the surface reaction CHC(O)O(ads) + O(ads) → CC(O)O(ads) + OH(ads) on Ru(10-15) was studied in RPBE//rev-vdW-DF2 (remark: not checked against measurements), where its surface reaction energy ΔE, each adsorbate in its own cell equals -0.46 eV. Within optB88-vdW//rev-vdW-DF2, the bond scission of adsorbed MoCl5 that gives MoCl4* and Cl* on molybdenum (110) (remark: this method puts whole depositions too far uphill) is found to have a surface reaction energy ΔE, each adsorbate in its own cell of -1.41 eV. The etch step (*Si)2(*SiCl)SiCl → the surface without it + SiCl2(g) (SiCl2 leaving, with its neighbour's Cl; biaxially strained by -2%) on Si(100)-(2×1):Cl with one Cl per dimer atom (1.14 nm² slab model) was studied in r²SCAN+rVV10 (remark: not checked against measurements; for the first to leave a perfect terrace; the product is barely a minimum), where its reaction energy (to the adsorbed products, before desorption) equals 4.70 eV. Within optB88-vdW//rev-vdW-DF2, the reaction HiPr-amd* → iPr-amd* + H* on Al-terminated θ-CuAl2(001) (HiPr-amd: N,N'-diisopropylacetamidine, iPr-amd: N,N'-diisopropylacetamidinate) (remark: not checked against measurements) is found to have a surface reaction energy ΔE, each adsorbate in its own cell of -0.24 eV. Within RPBE//rev-vdW-DF2, the bond scission of adsorbed CH2CHCCH2 that gives CH2CHCCH* and H* on rhodium (211) (remark: not checked against measurements) is found to have a surface reaction energy ΔE, each adsorbate in its own cell of -0.44 eV. Within optB88-vdW//r²SCAN+rVV10, the reaction F* + SiMe3(NMe2) → NMe2* + SiMe3F (SiMe3(NMe2) = (dimethylamino)trimethylsilane) on TiN(111) surface with 1 ML of F at the lattice positions of the next N layer (slab cell with a surface area of 0.93 nm²) (remark: not checked against measurements) is found to have a reaction energy to the fully separated products, referenced to the separated reactants of 0.72 eV. Within r²SCAN+rVV10, the reaction [C6H5N]H* + SiH3(NiPr2) → [C6H5N]SiH3* + HNiPr2 (SiH3(NiPr2) = (diisopropylamino)silane) at a full inhibitor layer of aniline (bound by aniline → C6H6N* + ½ H2; 5.4 per nm²), less one molecule per cell, on bare Cu(111) (1.48 nm² cell) (remark: not checked against measurements; other bonds change too) is found to have a reaction energy from the separated reactants to the adsorbed products of 0.71 eV and a reaction energy to the fully separated products, referenced to the separated reactants of 1.20 eV. Within r²SCAN+rVV10//rev-vdW-DF2, the elementary step MoO2I2* → MoO2I* + I* on Si-terminated MoSi2(10-11) (hexagonal phase) (remark: this method puts whole depositions too far uphill; the surface itself rearranges) is found to have a surface reaction energy ΔE, each adsorbate in its own cell of -0.60 eV.